First-principles data

| formula | symmetry | case | theory | remark | defect formation energy [eV] |
|---|---|---|---|---|---|
| Ag3As | P63cm, hexagonal | neutral point defect v_Ag (site 3 of 4), 24-atom cell, Ag-rich | PET-MAD-S 1.6 (machine-learned potential) | - | 0.24 |
| Al6P5N | P31m, trigonal | neutral point defect v_P (site 2 of 2), 36-atom cell, from the pure elements | DFT-LDA | doubtful: it includes the strain energy of another functional's geometry | 3.99 |
| NbWSe2Te2 | P3m1, trigonal | neutral point defect v_W, 24-atom cell, from the pure elements | DFT-LDA | doubtful: it includes the strain energy of another functional's geometry | 3.16 |
| GaAl4Sb5 | Cm | neutral Sb vacancy (next to 3 Al and 1 Ga), 50-atom cell, from the pure elements | r2SCAN meta-GGA | doubtful | 3.96 |
| MnFeNi | P3m1, trigonal | neutral point defect v_Ni, 27-atom cell, from the pure elements | r2SCAN meta-GGA | doubtful: it includes the strain energy of another functional's geometry | -1.03 |
| ordered In0.75Al0.25P0.75As0.25 | Pm, monoclinic | neutral point defect v_In (site 1 of 3), 32-atom cell, from the pure elements | DFT-LDA | doubtful: it includes the strain energy of another functional's geometry | 4.57 |
| InAlO3 | R3m | neutral Al vacancy, 35-atom cell, from the pure elements | SevenNet-l3i5 (machine-learned potential) | - | 10.89 |
| Ti2ZrSSe5 | P3m1, trigonal | neutral point defect Se_i, 36-atom cell, from the pure elements | PET-OMat-S (machine-learned potential) | doubtful: it includes the strain energy of another functional's geometry | 2.40 |
| Cu3Au-type HfRh3 | - | neutral point defect H_i, 32-atom cell, Rh-rich | PET-MAD-S 1.6 (machine-learned potential) | - | -0.44 |
| WMoS2Se2 | Cm | neutral S-on-W antisite, 36-atom cell, from the pure elements | DFT (PBE) | doubtful: it includes the strain energy of another functional's geometry | 6.28 |
| LaCrAsS | P4/nmm, tetragonal | neutral point defect v_La, 32-atom cell, from the pure elements | r2SCAN meta-GGA | doubtful: it includes the strain energy of another functional's geometry | 7.02 |
| ordered GeSb2Se0.5Te3.5 | P1, triclinic | neutral point defect v_Te (site 5 of 7), 28-atom cell, from the pure elements | r2SCAN meta-GGA | doubtful: it includes the strain energy of another functional's geometry | 1.31 |
| Si6Ge3CSn2 | P1, triclinic | neutral point defect C_Si (site 5 of 6), 36-atom cell, from the pure elements | r2SCAN meta-GGA | doubtful: it includes the strain energy of another functional's geometry | 3.21 |
| hexagonal WO3 | P6/mmm, hexagonal | neutral point defect v_W, 24-atom cell, W-rich | r2SCAN meta-GGA | - | 17.30 |
| Ga5AlPAs5 | Pm | neutral As vacancy (site 5 of 5), 24-atom cell, from the pure elements | DFT (PBEsol) | doubtful: it includes the strain energy of another functional's geometry | 3.26 |
| RuNiSi2 | Pmn21, orthorhombic | neutral point defect v_Ru, 32-atom cell, from the pure elements | DFT (PBE) | - | 2.73 |
| wurtzite CdSe | P63mc, hexagonal | neutral point defect Se_i, 36-atom cell, Cd-rich | PBE+D3(BJ) | doubtful: it includes the strain energy of another functional's geometry | 2.64 |
| hP12-WB2 | - | neutral point defect v_B (site 2 of 3), 48-atom cell, B-rich | DFT (PBEsol) | - | -0.44 |
| InGaAl5As7 | P1, triclinic | neutral point defect v_As (site 7 of 7), 28-atom cell, from the pure elements | MACE-MPA-0 (machine-learned potential) | - | 3.48 |
| AuCd | R-3m | neutral Cd-on-Au antisite, 32-atom cell, Au-rich | WC | doubtful: it includes the strain energy of another functional's geometry | 0.30 |
| zinc-blende GaAs | F-43m | neutral As-on-Ga antisite, 32-atom cell, Ga-rich | WC | - | 2.65 |
| RuIr | P-6m2, hexagonal | neutral point defect Ru_Ir, 36-atom cell, Ir-rich | SevenNet-l3i5 (machine-learned potential) | - | 0.01 |
| Si3CGe2 | P3m1, trigonal | neutral point defect Cu_i, 36-atom cell, from the pure elements | rev-vdW-DF2 | doubtful: it includes the strain energy of another functional's geometry | -0.79 |
| TaWS2Se2 | P3m1 | neutral Ta vacancy, 24-atom cell, from the pure elements | r2SCAN+rVV10 | - | 4.57 |
| hcp Li | P63/mmc | neutral Li interstitial, 48-atom cell, from the pure elements | DFT-LDA | doubtful: it includes the strain energy of another functional's geometry | 0.61 |
| Re3MoO12 | P4/mmm, tetragonal | neutral point defect v_O (site 4 of 4), 32-atom cell, from the pure elements | r2SCAN meta-GGA | doubtful | 3.84 |
| wurtzite AlAs | P63mc, hexagonal | neutral point defect Al_As, 72-atom cell, Al-rich | r2SCAN meta-GGA | - | 2.91 |
| NbMoS2Se2 | P-6m2, hexagonal | neutral point defect v_Mo, 24-atom cell, from the pure elements | DFT (PBE) | doubtful: it includes the strain energy of another functional's geometry | 4.97 |
| ordered Mg0.25Zn0.75O | Cm, monoclinic | neutral point defect v_Mg (site 1 of 2), 32-atom cell, from the pure elements | DFT (PBE) | - | 7.85 |
| ordered GaTe0.25Se0.75 | P3m1, trigonal | neutral point defect H_i, 32-atom cell, from the pure elements | r2SCAN+D3(BJ) | doubtful | 1.45 |
| Hf2S | P63/mmc, hexagonal | neutral point defect N_i, 24-atom cell, Hf-rich | DFT (PBE) | - | -3.41 |
| ordered Ga0.25Al0.75N | P-42m, tetragonal | neutral point defect N_i, under -3% of biaxial strain in the (001) plane, 32-atom cell, from the pure elements | MACE-MPA-0 (machine-learned potential) | - | 4.34 |